Calculations on C₁₃H₁₅N₂O₅PS (space group P1̄) with r2SCAN+rVV10 yield a formation energy of -0.31 eV atom⁻¹.
With r2SCAN+rVV10, we obtain for CsTlSe (space group P4/nmm) an average electron effective mass of 0.50 m₀.
Calculations on TlCmS2 (space group R-3m) with r2SCAN+rVV10 yield a net magnetisation of 0.00 μB per formula unit.
Calculations on K₆InF₁₂ (space group R3̄) with DFT (r2SCAN) yield a magnetisation μ_0M of 0.097 T.
Calculations on Ca2NiPt4Sn3 (space group P-4m2) with DFT (r2SCAN) yield a volume of 20.4 Å³/atom.
Calculations on defect chalcopyrite cadmium indium telluride with r2SCAN+rVV10 yield a bulk modulus divided by modulus of rigidity of 1.93, a longitudinal wave velocity of 2.90 km/s, a v_t of 1.61 km/s, a v_m of 1.79 km/s, a Debye temperature of 163 K and a minimum lattice thermal conductivity κ_min of 0.32 W/mK.
Calculations on CaYAuGa (space group P4mm) with DFT (r2SCAN) yield an unscreened Drude ħω_p of 4.21 eV, a smallest principal value of unscreened ħω_p of 3.34 eV, a lowest plasmon energy ħω_pl of 11.48 eV, a plasmonic figure of merit −ε′/ε″ at 633 nm of 0.56, a total solar absorptance of an opaque surface of 36 % and a daylight transmittance of a 10 nm film of 35 %.
Calculations on BiMnIn₂S₆ (space group P1̄) with r2SCAN shifted to the HSE06 gap yield a n(0) of 3.06, an ε_inf of 9.39, a refractive index at a wavelength of 589 nm of 3.11, a double refraction at long wavelengths of 0.286, a 589 nm birefringence of 0.502 and an E_onset (direct absorption, α = 1/μm) of 1.01 eV.
With r2SCAN+U, we obtain for NiAsO₂ (space group R3̄m) a fractional change in magnetic moment per fractional change in volume of 0.17 and a bulk modulus of elasticity of 134 GPa.
With r2SCAN shifted to the HSE06 gap, we obtain for Er(ClO4)3·H2O (space group P-1) (remark: 4f levels left out) an E_onset (direct absorption, α = 1/μm) of 7.71 eV, a calculated offset of the absorption onset above the band gap of 0.04 eV, an E_onset (direct absorption, α = 10/μm) of 7.96 eV, a direct optical absorption coefficient α at λ = 589 nm of 0.00 per μm and an ideal PCE at 0.5 μm absorber thickness (direct transitions only) of 0.0 %.
With r2SCAN+rVV10, we obtain for RbTlPuSe3 (space group P21/m) an E_hull of 31 meV atom⁻¹, an atomization energy per atom of 3.81 eV atom⁻¹, a calculated density of 6.74 g/cm3 and a formation energy E_f calculated with spin–orbit coupling (SOC) of -1.305 eV atom⁻¹.
With DFT (r2SCAN), we obtain for MAX-phase Hf₂SnN a real relative permittivity (n² − k²) at 633 nm of 3.1 and an imaginary part of the dielectric function at 633 nm of 17.
With DFT (r2SCAN), we obtain for Ca2MgNi2 (space group C2/c) a mean net atomic charge of Ca from Bader analysis of 1.26 e, a mean net atomic charge of Mg from Bader analysis of 1.08 e and a mean net atomic charge of Ni from Bader analysis of -1.80 e.
With DFT (r2SCAN), we obtain for Ti₃VRu₂ (space group P4/mmm) a mean Bader atomic volume of titanium of 10.2 Å^3, a mean Bader atomic volume of vanadium of 17.2 Å^3 and a mean Bader atomic volume of ruthenium of 20.7 Å^3.
With hybrid DFT (HSE06), we obtain for Ba₃ZnIrO₆ (space group C2/c) a largest sphere-integrated Ir moment magnitude of 0.51 Bohr magnetons.
Calculations on ordered K₂AuSb₀.₅As₀.₅ (space group Amm2) with r2SCAN+rVV10 yield a 5p-projected electron count per Sb site in the occupied bands of 4.4, an antimony 5p band centre (filled states only, valence band top at zero) of -1.45 eV, a 4s-projected electron count per As site in the occupied bands of 1.8, an arsenic 4s band centre (filled states only, valence band top at zero) of -9.98 eV, a 4p-projected electron count per As site in the occupied bands of 4.4 and an arsenic 4p band centre (filled states only, valence band top at zero) of -1.56 eV.
Calculations on Au5Zn3 (space group P4/mmm) with DFT (r2SCAN) yield a R(450 nm) of 61 %, a R(550 nm) of 77 %, a R(633 nm) of 85 % and a R(650 nm) of 86 %.
Calculations on RbMo3S3 (space group P63/m) with DFT (r2SCAN) yield a Mo 4d contribution to N(E_F) in states per eV per Mo atom of 0.014 and a S 3p contribution to N(E_F) in states per eV per S atom of 0.002.
Calculations on NiZnSn (space group F4̄3m) with DFT (r2SCAN) yield a mean net atomic charge of Ni from Bader analysis of -0.57 e, a mean net atomic charge of Zn from Bader analysis of 0.25 e and a mean net atomic charge of Sn from Bader analysis of 0.32 e.
Calculations on Rb3AgS2 (space group R-3c) with r2SCAN+rVV10 yield an E(VB) − E(VB−1) of 0.00 eV.
Calculations on EuUI6 (space group C2/c) with r2SCAN+rVV10 yield a shortest U–I distance of 3.03 Å and a shortest Eu–I distance of 3.16 Å.
Calculations on Sr₂AcBiO₆ (space group P2₁/c) with DFT (r2SCAN) yield a modulus of the bismuth nuclear quadrupole coupling e²Qq/h of 54.5 MHz, a maximum bismuth nuclear quadrupole resonance (NQR) frequency of 8.39 MHz, a V_zz(Ac) of -15.3 ×10²¹ V/m² and an EFG asymmetry (Ac) of 0.94.
Calculations on ZrFe₄In (space group F4̄3m) with DFT (r2SCAN) yield a volume of 14.8 Å³/atom.
With r2SCAN+rVV10, we obtain for C₈H₅N₅ (space group P1̄) a formation energy of 0.17 eV atom⁻¹.
With DFT (r2SCAN), we obtain for Nb₅Rh₄Pt (space group P4/mmm) a volume of 15.7 Å³/atom.
Calculations on MnAu₂Sn₆ (space group Immm) with DFT (r2SCAN) yield a shortest Au–Sn distance of 2.84 Å and a shortest Mn–Sn distance of 2.85 Å.
Calculations on Tl₂UZr₂Se₆ (space group C2/m) with r2SCAN+rVV10 yield a density of states at the Fermi level of 0.37 per eV per atom.
With r2SCAN+rVV10, we obtain for Ba₂Ni₂Rh (space group R3̄m) a R(450 nm) of 48 %, a R(550 nm) of 47 %, a R(633 nm) of 49 % and a R(650 nm) of 50 %.
Calculations on RbCu2TaSe4 (space group Ama2) with r2SCAN+rVV10 yield a mean net atomic charge of Rb from Bader analysis of 0.84 e, a mean net atomic charge of Cu from Bader analysis of 0.34 e, a mean net atomic charge of Ta from Bader analysis of 1.71 e and a mean net atomic charge of Se from Bader analysis of -0.81 e.
With DFT (r2SCAN), we obtain for RhPdZn₂ (space group P4/mmm) a formation energy of -0.56 eV atom⁻¹.
With DFT (r2SCAN), we obtain for Ca₂Pd₅P₂ (space group P4/mmm) a minimum P–P interatomic distance of 2.19 Å, a shortest Pd–P distance of 2.39 Å and a shortest Ca–Pd distance of 2.93 Å.
Calculations on YSc (space group Pmma) with DFT (r2SCAN) yield a K_0 of 47 GPa.